Relaxed structures from a DFT study of Ge on Si's site at the Si core of the Frank partial of vacancy type in SiC (P63mc)

They can include metastable forms and reference structures, such as a clean host or a free molecule. Learned potentials proposed many of the starting structures, and made any amorphous part.

The defect in the dipole's cell (C360GeSi359, charge +1, net moment 1 μB), relaxed in r2SCAN:
720
Lattice="15.9459 -19.0004 0.0069 16.0182 19.0004 0.1043 0 0 12.3107" pbc="T T T"
C 15.936 -9.073 0.031
Si 19.473 -8.436 0.049
C 21.252 -8.998 0.052
C 14.197 -6.487 0.051
C 19.481 -6.548 0.072
Si 15.984 -5.931 0.069
Si 21.236 -5.867 0.075
C 16.031 -4.06 0.107
C 21.252 -4.002 0.095
C 10.71 -3.707 0.071
Si 17.796 -3.439 0.112
Si 12.552 -3.34 0.106
C 8.99 2.869 0.118
Si 21.247 3.992 0.148
C 10.689 5.606 0.116
Si 7.115 5.748 0.065
C 16.011 5.929 0.124
C 21.275 5.853 0.107
Si 12.461 6.377 0.12
Si 17.772 6.571 0.116
C 7.127 7.652 0.064
C 12.469 8.253 0.097
C 17.768 8.463 0.091
Si 10.661 8.682 0.087
Si 15.992 9.078 0.091
C 10.663 10.562 0.065
C 17.873 -1.566 0.152
C 12.691 -1.512 0.19
Si 10.988 -0.872 0.249
Si 16.136 -0.936 0.163
Si 21.353 -0.915 0.153
C 16.126 0.929 0.195
Si 14.394 1.551 0.209
Si 19.534 1.551 0.225
C 14.295 3.409 0.164
C 19.491 3.421 0.158
Si 10.739 3.754 0.154
Si 16.035 4.057 0.154
C 11.046 0.915 0.295
C 21.265 0.913 0.309
Si 9.238 1.044 0.398
Si 6.33 0.247 1.221
C 4.49 -0.357 1.348
C 25.261 0.459 1.343
C 7.998 -3.323 1.4
C 2.628 -2.902 1.442
Si 4.454 -2.31 1.416
Si 0.788 0.324 1.427
C 16.781 -16.753 1.468
C 18.616 -14.2 1.519
C 13.231 -14.037 1.499
Si 15.029 -13.487 1.512
Si 20.402 -13.517 1.546
C 15.041 -11.569 1.542
C 9.729 -11.094 1.518
Si 13.285 -10.821 1.536
C 7.945 -8.385 1.5
Si 11.515 -8.148 1.539
C 6.165 -5.675 1.474
Si 7.97 -5.232 1.458
Si 24.227 -1.105 1.538
C 30.901 -0.308 1.541
Si 27.189 0.525 1.491
C 6.347 2.286 1.475
Si 2.658 2.88 1.468
C 20.401 -11.59 1.573
Si 18.606 -10.996 1.561
C 18.598 -9.098 1.581
C 13.266 -8.929 1.555
C 23.924 -8.749 1.6
Si 16.83 -8.457 1.578
Si 22.118 -8.307 1.596
C 16.845 -6.568 1.605
C 22.118 -6.439 1.611
C 11.521 -6.264 1.557
Si 18.611 -5.938 1.615
Si 13.342 -5.834 1.593
Si 23.866 -5.712 1.601
C 18.647 -4.065 1.644
C 13.399 -3.983 1.64
C 23.845 -3.893 1.598
Si 20.397 -3.406 1.643
Si 9.814 -3.021 1.614
Si 25.498 -2.977 1.591
C 29.116 -2.943 1.571
C 27.364 2.52 1.561
Si 29.185 3.026 1.574
Si 8.035 3.314 1.63
Si 23.876 3.804 1.578
C 8.028 5.217 1.617
C 23.931 5.65 1.589
Si 25.752 6.009 1.602
Si 9.778 6.1 1.647
Si 20.415 6.509 1.643
C 9.797 7.98 1.628
Si 7.982 8.374 1.605
C 15.124 8.422 1.634
C 20.417 8.391 1.621
Si 23.993 8.724 1.608
Si 13.33 8.942 1.631
Si 18.655 9.076 1.625
C 13.32 10.84 1.607
C 18.641 10.975 1.605
Si 11.511 11.298 1.601
Si 22.201 11.412 1.601
Si 16.858 11.631 1.603
C 11.497 13.212 1.589
C 16.842 13.554 1.582
Si 13.22 14.083 1.582
Si 18.638 14.171 1.575
Si 14.974 16.751 1.555
Si 15.185 -3.42 1.652
C 15.278 -1.555 1.7
C 20.489 -1.546 1.686
Si 13.555 -0.916 1.727
Si 18.732 -0.938 1.696
Si 16.96 1.562 1.734
C 11.68 3.32 1.706
C 16.895 3.438 1.697
C 22.091 3.36 1.69
Si 13.415 3.992 1.697
Si 18.642 4.056 1.692
C 13.372 5.841 1.663
C 18.64 5.931 1.658
Si 15.128 6.537 1.659
C 9.936 -1.183 1.819
C 13.57 0.925 1.758
C 18.694 0.926 1.755
Si 11.836 1.51 1.809
Si 22.166 1.514 1.879
C 8.764 -0.104 2.064
C 7.302 -0.571 2.577
Si 24.481 1.274 2.83
Si 7.177 -2.524 2.894
Si 3.558 0.309 2.92
C 14.04 -16.692 3.004
Si 15.87 -16.097 3.013
C 15.912 -14.173 3.046
Si 12.38 -13.297 3.043
Si 8.848 -7.852 3.038
C 8.834 -5.951 3.016
Si 5.311 -4.953 3.006
C 5.345 -3.003 2.965
C 1.72 -0.325 2.955
C 28.062 -0.271 3.047
C 3.584 2.238 2.998
Si 5.396 2.913 3.024
Si 17.709 -13.555 3.061
C 17.716 -11.637 3.093
C 12.383 -11.382 3.07
Si 15.941 -10.969 3.087
Si 21.263 -10.885 3.121
Si 10.637 -10.568 3.06
C 15.936 -9.074 3.109
C 21.252 -8.999 3.129
C 10.601 -8.675 3.071
Si 14.179 -8.366 3.101
Si 19.473 -8.436 3.127
Si 24.799 -8.042 3.14
C 14.197 -6.488 3.129
C 24.8 -6.172 3.138
Si 15.984 -5.931 3.147
Si 10.662 -5.576 3.096
Si 26.522 -5.269 3.134
C 10.71 -3.707 3.149
Si 22.992 -3.318 3.136
C 26.494 -3.339 3.128
Si 28.16 -2.337 3.101
C 23.156 -1.422 3.11
Si 29.961 0.355 3.074
C 24.696 3.093 3.094
Si 26.542 3.325 3.111
C 5.382 4.87 3.078
C 26.6 5.249 3.135
Si 7.115 5.748 3.143
Si 23.073 6.331 3.139
C 7.127 7.652 3.142
C 23.076 8.206 3.145
C 10.663 10.561 3.143
C 21.304 10.847 3.142
C 15.975 10.98 3.146
Si 14.175 11.55 3.142
Si 19.538 11.584 3.14
C 14.15 13.49 3.123
C 19.528 13.506 3.118
Si 15.929 14.185 3.117
C 15.906 16.115 3.096
Si 17.727 16.748 3.084
C 19.481 -6.548 3.15
Si 21.237 -5.867 3.153
C 16.031 -4.06 3.184
C 21.254 -4.001 3.173
Si 17.796 -3.439 3.189
Si 12.552 -3.34 3.184
C 17.873 -1.566 3.23
Si 16.136 -0.936 3.241
Si 21.36 -0.915 3.229
C 8.99 2.869 3.196
C 14.294 3.409 3.241
C 19.492 3.421 3.235
Si 10.739 3.753 3.232
Si 21.249 3.99 3.225
Si 16.035 4.057 3.232
C 10.689 5.606 3.194
C 16.01 5.929 3.202
C 21.275 5.851 3.184
Si 12.461 6.377 3.197
Si 17.771 6.571 3.193
C 12.469 8.253 3.174
C 17.768 8.463 3.168
Si 10.661 8.682 3.164
Si 21.321 8.955 3.155
Si 15.992 9.077 3.168
C 12.691 -1.512 3.268
Si 10.988 -0.872 3.326
C 16.126 0.929 3.273
Si 14.394 1.551 3.287
Si 19.541 1.551 3.301
C 11.046 0.915 3.373
C 21.278 0.915 3.382
Si 9.238 1.044 3.476
Si 6.331 0.247 4.298
C 4.491 -0.357 4.426
C 25.259 0.46 4.422
C 16.781 -16.753 4.546
Si 7.97 -5.232 4.536
C 7.998 -3.323 4.478
C 2.629 -2.902 4.52
Si 4.455 -2.31 4.494
Si 0.786 0.324 4.502
Si 2.658 2.88 4.546
C 18.616 -14.201 4.596
C 13.231 -14.037 4.577
Si 15.029 -13.488 4.59
Si 20.402 -13.517 4.624
C 15.041 -11.57 4.62
C 9.73 -11.097 4.595
Si 18.606 -10.996 4.639
Si 13.285 -10.822 4.613
C 13.266 -8.929 4.632
C 7.945 -8.386 4.577
Si 11.515 -8.147 4.616
C 11.521 -6.264 4.635
C 6.165 -5.675 4.552
C 29.112 -2.937 4.643
Si 24.229 -1.105 4.616
C 30.895 -0.308 4.614
Si 27.187 0.53 4.556
C 6.347 2.286 4.553
C 27.364 2.521 4.64
Si 14.972 16.752 4.631
C 20.401 -11.59 4.651
C 18.598 -9.098 4.659
C 23.924 -8.75 4.678
Si 16.83 -8.458 4.655
Si 22.118 -8.307 4.673
C 16.845 -6.568 4.682
C 22.118 -6.439 4.688
Si 18.611 -5.938 4.692
Si 13.342 -5.834 4.67
Si 23.866 -5.713 4.678
C 18.647 -4.065 4.721
C 13.399 -3.983 4.718
C 23.845 -3.893 4.675
Si 15.185 -3.42 4.729
Si 20.398 -3.406 4.72
Si 9.814 -3.021 4.691
Si 25.498 -2.978 4.67
Si 29.185 3.027 4.652
Si 8.035 3.314 4.708
Si 23.877 3.801 4.654
C 8.028 5.217 4.695
C 23.932 5.648 4.665
C 13.372 5.84 4.741
C 18.64 5.931 4.736
Si 25.753 6.004 4.678
Si 9.778 6.1 4.724
Si 15.128 6.537 4.736
Si 20.415 6.508 4.72
C 9.797 7.98 4.706
Si 7.982 8.374 4.683
C 15.124 8.422 4.712
C 20.417 8.391 4.698
Si 23.993 8.723 4.685
Si 13.33 8.941 4.709
Si 18.655 9.076 4.702
C 13.32 10.839 4.685
C 18.642 10.975 4.683
Si 11.511 11.297 4.679
Si 22.202 11.412 4.678
Si 16.858 11.631 4.681
C 11.497 13.212 4.666
C 16.843 13.554 4.659
Si 13.219 14.084 4.658
Si 18.638 14.171 4.652
C 15.278 -1.555 4.778
C 20.491 -1.545 4.762
Si 13.555 -0.916 4.805
Si 18.733 -0.938 4.773
C 13.57 0.925 4.836
C 18.697 0.926 4.83
Si 16.962 1.562 4.811
C 11.68 3.32 4.783
C 16.896 3.438 4.774
C 22.092 3.36 4.768
Si 13.415 3.992 4.775
Si 18.643 4.055 4.769
C 9.936 -1.183 4.896
Si 11.836 1.51 4.887
Si 22.168 1.514 4.96
C 8.765 -0.104 5.142
C 7.303 -0.571 5.654
Si 24.479 1.275 5.908
C 5.345 -3.003 6.043
Si 7.177 -2.525 5.971
C 1.72 -0.325 6.03
Si 3.558 0.308 5.996
C 14.039 -16.692 6.081
Si 15.87 -16.097 6.09
C 15.912 -14.173 6.124
Si 17.709 -13.555 6.139
Si 12.38 -13.297 6.121
C 12.383 -11.382 6.148
Si 10.637 -10.568 6.137
C 10.601 -8.675 6.148
Si 8.848 -7.852 6.116
C 8.834 -5.951 6.093
Si 5.311 -4.953 6.083
C 28.061 -0.271 6.109
Si 29.96 0.355 6.148
C 3.584 2.238 6.076
Si 5.396 2.913 6.102
C 17.716 -11.637 6.17
Si 15.941 -10.969 6.164
Si 21.263 -10.885 6.199
C 15.936 -9.074 6.186
C 21.252 -8.999 6.207
Si 14.179 -8.366 6.179
Si 19.473 -8.436 6.204
Si 24.799 -8.042 6.218
C 14.197 -6.488 6.206
C 19.481 -6.548 6.228
C 24.801 -6.172 6.216
Si 15.984 -5.931 6.225
Si 21.237 -5.867 6.23
Si 10.662 -5.576 6.174
Si 26.522 -5.27 6.212
C 10.71 -3.707 6.227
Si 22.992 -3.318 6.214
C 26.494 -3.34 6.205
Si 28.16 -2.338 6.175
C 23.156 -1.422 6.188
C 24.697 3.094 6.172
Si 26.542 3.325 6.189
C 5.382 4.87 6.155
C 26.6 5.249 6.213
Si 7.115 5.748 6.221
Si 23.073 6.331 6.215
C 7.127 7.652 6.219
C 23.076 8.206 6.222
C 17.768 8.463 6.246
Si 10.661 8.682 6.242
Si 21.32 8.955 6.233
Si 15.992 9.077 6.246
C 10.663 10.561 6.22
C 21.303 10.847 6.22
C 15.975 10.98 6.224
Si 14.175 11.55 6.219
Si 19.538 11.584 6.218
C 14.15 13.489 6.198
C 19.528 13.506 6.196
Si 15.929 14.185 6.194
C 15.906 16.115 6.171
Si 17.727 16.748 6.16
C 16.031 -4.06 6.262
C 21.253 -4.001 6.251
Si 17.797 -3.439 6.267
Si 12.552 -3.34 6.261
C 17.873 -1.566 6.307
C 12.691 -1.512 6.346
Si 16.136 -0.936 6.318
Si 21.36 -0.915 6.307
C 8.99 2.869 6.273
C 14.295 3.409 6.319
C 19.492 3.421 6.312
Si 10.739 3.753 6.309
Si 21.248 3.991 6.302
Si 16.035 4.057 6.309
C 10.689 5.606 6.272
C 16.011 5.929 6.279
C 21.275 5.852 6.261
Si 12.461 6.377 6.275
Si 17.772 6.571 6.271
C 12.469 8.253 6.252
Si 10.987 -0.872 6.404
C 16.127 0.929 6.35
Si 14.395 1.551 6.364
Si 19.541 1.551 6.379
C 11.046 0.915 6.45
C 21.277 0.915 6.46
Si 9.238 1.044 6.554
Si 6.33 0.247 7.376
C 4.49 -0.357 7.503
C 25.259 0.458 7.501
C 16.781 -16.753 7.623
C 6.165 -5.675 7.63
Si 7.97 -5.232 7.614
C 7.998 -3.323 7.556
C 2.628 -2.902 7.598
Si 4.454 -2.31 7.572
Si 0.788 0.323 7.577
Si 27.189 0.525 7.621
C 6.347 2.286 7.63
Si 2.658 2.88 7.623
C 18.616 -14.201 7.674
C 13.231 -14.037 7.655
Si 15.029 -13.487 7.668
Si 20.402 -13.517 7.702
C 15.041 -11.569 7.698
C 20.401 -11.59 7.729
C 9.729 -11.094 7.672
Si 18.606 -10.996 7.716
Si 13.285 -10.821 7.691
C 18.598 -9.098 7.736
C 13.266 -8.929 7.71
Si 16.83 -8.457 7.732
C 7.945 -8.385 7.655
Si 11.515 -8.148 7.693
C 11.521 -6.264 7.712
Si 13.342 -5.834 7.748
Si 25.498 -2.978 7.747
C 29.116 -2.944 7.715
Si 24.227 -1.106 7.695
C 30.901 -0.309 7.686
C 27.364 2.519 7.719
Si 29.184 3.026 7.73
Si 23.875 3.805 7.73
C 23.931 5.651 7.742
C 11.497 13.212 7.744
C 16.842 13.554 7.737
Si 13.22 14.083 7.733
Si 18.638 14.171 7.73
Si 14.974 16.751 7.706
C 23.925 -8.749 7.756
Si 22.118 -8.307 7.751
C 16.845 -6.568 7.76
C 22.118 -6.44 7.766
Si 18.611 -5.938 7.77
Si 23.866 -5.714 7.755
C 18.647 -4.065 7.799
C 13.399 -3.983 7.796
C 23.845 -3.894 7.752
Si 15.185 -3.42 7.807
Si 20.397 -3.406 7.798
Si 9.814 -3.021 7.769
C 20.489 -1.545 7.839
Si 18.733 -0.938 7.85
Si 8.035 3.314 7.785
C 22.09 3.363 7.845
Si 18.643 4.055 7.847
C 8.028 5.217 7.773
C 13.372 5.84 7.819
C 18.641 5.931 7.814
Si 25.752 6.009 7.754
Si 9.778 6.1 7.802
Si 15.128 6.537 7.814
Si 20.415 6.509 7.798
C 9.797 7.98 7.784
Si 7.982 8.374 7.761
C 15.124 8.422 7.79
C 20.417 8.391 7.776
Si 23.993 8.724 7.762
Si 13.33 8.942 7.786
Si 18.655 9.076 7.78
C 13.32 10.84 7.762
C 18.642 10.975 7.761
Si 11.511 11.297 7.757
Si 22.201 11.413 7.756
Si 16.858 11.631 7.758
C 15.278 -1.555 7.855
Si 13.555 -0.916 7.882
C 13.57 0.925 7.913
C 18.698 0.927 7.908
Si 16.962 1.562 7.889
C 11.681 3.32 7.861
C 16.896 3.438 7.852
Si 13.415 3.992 7.853
C 9.936 -1.183 7.974
Si 11.836 1.51 7.964
Si 22.165 1.517 8.036
C 8.764 -0.104 8.219
C 7.302 -0.571 8.732
Si 7.177 -2.524 9.049
Si 24.463 1.285 8.972
C 5.345 -3.003 9.12
C 1.718 -0.325 9.109
C 28.093 -0.305 9.138
Si 3.557 0.309 9.075
C 14.037 -16.694 9.159
Si 15.869 -16.098 9.168
C 15.912 -14.173 9.202
Si 17.709 -13.555 9.216
Si 12.381 -13.293 9.198
C 17.717 -11.637 9.248
C 12.384 -11.38 9.225
Si 15.942 -10.968 9.242
Si 10.637 -10.567 9.215
C 10.601 -8.675 9.226
Si 8.848 -7.852 9.194
C 8.834 -5.951 9.171
Si 5.311 -4.953 9.161
Si 28.166 -2.344 9.245
Si 29.967 0.349 9.218
C 3.584 2.238 9.154
Si 5.396 2.913 9.179
C 24.695 3.1 9.246
C 5.382 4.87 9.233
C 15.904 16.115 9.25
Si 17.726 16.749 9.238
Si 21.263 -10.885 9.276
C 15.936 -9.073 9.264
C 21.252 -8.998 9.285
Si 14.179 -8.366 9.256
Si 19.473 -8.436 9.282
Si 24.799 -8.042 9.296
C 14.197 -6.487 9.284
C 19.481 -6.549 9.305
C 24.8 -6.171 9.294
Si 15.984 -5.931 9.302
Si 21.236 -5.868 9.308
Si 10.662 -5.576 9.251
Si 26.522 -5.269 9.289
C 16.031 -4.06 9.339
C 21.252 -4.003 9.328
C 10.71 -3.707 9.304
Si 17.796 -3.439 9.344
Si 12.552 -3.34 9.339
Si 22.99 -3.322 9.289
C 26.495 -3.339 9.282
C 23.147 -1.43 9.261
Si 26.539 3.341 9.261
C 26.598 5.259 9.287
C 10.689 5.606 9.349
Si 7.115 5.748 9.298
C 21.275 5.853 9.339
Si 23.073 6.332 9.293
Si 17.772 6.571 9.349
C 7.127 7.652 9.297
C 23.076 8.206 9.3
C 12.469 8.253 9.33
C 17.768 8.463 9.324
Si 10.661 8.682 9.32
Si 21.321 8.955 9.311
Si 15.992 9.078 9.324
C 10.663 10.561 9.298
C 21.303 10.847 9.298
C 15.975 10.98 9.302
Si 14.175 11.551 9.297
Si 19.537 11.584 9.296
C 14.148 13.491 9.277
C 19.528 13.506 9.273
Si 15.928 14.185 9.272
C 17.873 -1.566 9.384
C 12.691 -1.512 9.423
Si 16.136 -0.936 9.396
Si 21.357 -0.916 9.384
C 16.126 0.929 9.428
Si 14.394 1.551 9.442
C 8.99 2.869 9.351
C 14.295 3.409 9.397
C 19.492 3.421 9.39
Si 10.74 3.753 9.387
Si 21.248 3.992 9.38
Si 16.035 4.057 9.387
C 16.011 5.929 9.357
Si 12.461 6.377 9.353
Si 10.988 -0.872 9.482
C 11.046 0.915 9.528
C 21.279 0.915 9.54
Si 19.542 1.551 9.458
Si 9.238 1.044 9.631
Si 6.33 0.247 10.454
C 7.998 -3.323 10.633
Si 4.454 -2.31 10.649
C 4.49 -0.357 10.581
C 25.174 0.474 10.574
C 16.78 -16.753 10.701
C 13.236 -14.028 10.733
Si 15.032 -13.483 10.745
C 7.945 -8.385 10.733
C 6.165 -5.675 10.708
Si 7.97 -5.232 10.691
C 2.628 -2.902 10.675
Si 0.785 0.324 10.657
Ge 27.177 0.522 10.711
C 6.347 2.286 10.708
Si 2.658 2.88 10.701
C 18.616 -14.201 10.752
Si 20.402 -13.517 10.779
C 15.043 -11.567 10.775
C 20.401 -11.59 10.806
C 9.73 -11.094 10.75
Si 18.606 -10.996 10.794
Si 13.286 -10.82 10.769
C 18.598 -9.098 10.814
C 13.266 -8.928 10.788
C 23.924 -8.749 10.833
Si 16.83 -8.457 10.81
Si 22.118 -8.306 10.829
Si 11.515 -8.147 10.771
C 16.845 -6.568 10.838
C 22.118 -6.439 10.844
C 11.521 -6.264 10.79
Si 18.611 -5.938 10.848
Si 13.342 -5.834 10.825
Si 23.866 -5.711 10.834
C 23.845 -3.89 10.831
Si 9.814 -3.021 10.847
Si 25.5 -2.972 10.825
C 29.111 -2.936 10.798
Si 24.206 -1.111 10.772
C 30.893 -0.308 10.769
C 27.364 2.588 10.797
Si 29.189 3.038 10.807
Si 23.875 3.803 10.81
C 23.931 5.65 10.821
Si 25.752 6.009 10.834
Si 7.982 8.374 10.838
Si 23.993 8.724 10.84
C 13.32 10.84 10.84
C 18.641 10.976 10.839
Si 11.511 11.298 10.834
Si 22.201 11.412 10.834
Si 16.858 11.632 10.836
C 11.496 13.212 10.822
C 16.842 13.555 10.815
Si 13.218 14.085 10.813
Si 18.637 14.171 10.808
Si 14.971 16.752 10.786
C 18.646 -4.065 10.877
C 13.399 -3.983 10.873
Si 15.185 -3.42 10.884
Si 20.397 -3.407 10.876
C 15.278 -1.555 10.933
C 20.489 -1.546 10.917
Si 18.732 -0.938 10.928
Si 8.035 3.314 10.863
C 11.681 3.32 10.939
C 16.896 3.438 10.93
C 22.09 3.362 10.924
Si 13.415 3.992 10.93
Si 18.642 4.056 10.925
C 8.028 5.217 10.85
C 13.372 5.841 10.896
C 18.641 5.931 10.891
Si 9.778 6.1 10.879
Si 15.128 6.537 10.892
Si 20.415 6.509 10.876
C 9.797 7.98 10.861
C 15.124 8.422 10.867
C 20.417 8.391 10.854
Si 13.33 8.942 10.864
Si 18.655 9.076 10.858
Si 13.555 -0.916 10.96
C 13.57 0.925 10.991
C 18.695 0.927 10.985
Si 11.836 1.51 11.042
Si 16.961 1.562 10.966
C 9.936 -1.183 11.052
Si 22.157 1.518 11.126
C 8.764 -0.104 11.297
C 7.302 -0.571 11.81
Si 7.177 -2.525 12.127
Si 24.454 1.285 12.079
C 14.038 -16.693 12.236
Si 15.869 -16.097 12.245
C 8.834 -5.951 12.249
Si 5.311 -4.953 12.239
C 5.345 -3.003 12.198
C 1.718 -0.325 12.187
Si 3.557 0.308 12.152
C 3.584 2.238 12.231
C 15.912 -14.172 12.279
Si 17.709 -13.555 12.295
Si 12.381 -13.293 12.277
C 17.717 -11.637 12.326
C 12.384 -11.38 12.303
Si 15.942 -10.968 12.32
Si 10.637 -10.567 12.293
C 10.601 -8.675 12.304
Si 14.179 -8.366 12.334
Si 8.847 -7.852 12.272
Si 10.662 -5.576 12.329
Si 28.166 -2.344 12.342
C 23.147 -1.424 12.346
C 28.094 -0.305 12.329
Si 29.968 0.35 12.314
Si 5.396 2.913 12.257
C 24.696 3.101 12.329
Si 26.539 3.341 12.35
C 5.382 4.87 12.311
C 15.904 16.116 12.328
Si 17.726 16.749 12.316
Si 21.263 -10.885 12.354
Si 24.799 -8.041 12.373
C 24.8 -6.171 12.371
Si 26.522 -5.269 12.367
Si 22.99 -3.319 12.37
C 26.495 -3.339 12.361
C 26.599 5.259 12.372
Si 23.073 6.331 12.372
C 23.076 8.206 12.378
Si 21.321 8.955 12.388
C 21.303 10.847 12.375
C 15.975 10.98 12.379
Si 14.175 11.551 12.375
Si 19.537 11.584 12.373
C 14.148 13.492 12.355
C 19.528 13.506 12.351
Si 15.928 14.186 12.35
